Calculated properties

At the WC level, a nanosheet of ordered MnSe0.75Te0.25 shows a magnetic moment per atom of 0.69 Bohr magnetons per atom.
According to HSE06@PBE, cubic perovskite KMgF3 (Pm-3m) (+1% biaxial strain in the (110) plane, other dimensions held) has a theoretical band gap of 9.04 eV.
At the HSE06 level, a nanosheet of SnS (remark: doubtful) shows a conduction band minimum below the vacuum level of 4.13 eV.
According to SCAN, bcc Fe (Im-3m) has a magnetic moment per atom of 2.53 Bohr magnetons per atom. Experiment gives it a saturation moment per atom of 2.22 μB (bulk).
At the PET-OMAD-S (machine-learned potential) level, Cu2TlInSe4 (No. 82) (uniaxial strain ε = -1.2% along [001]) shows a V/N of 24.5 Å³/atom.
At the r2SCAN level, V5CrO9F3 (No. 38) shows a magnetic moment per atom of 0.56 Bohr magnetons per atom.
At the WC level, ordered Sc0.8Al0.2N (No. 71) (+3% isotropic strain within the (001) plane) (remark: doubtful: the gap is so narrow that the bands may be crossed or inverted) shows a theoretical direct gap Eg,dir of 0.842 eV.
According to PBEsol, Cs2PtGe2 (No. 164) has an E_f of -0.05 eV atom⁻¹.